DFT results

According to GGA-PBE, CoNiBr4 (C2/m) (remark: doubtful: it includes the strain energy of another functional's geometry) has a ΔH_f of -0.51 eV atom⁻¹. At the MACE-MPA-0 (machine-learned potential) level, Cs6CuAgO2 (P-6m2) shows a ΔH_f of -0.56 eV atom⁻¹.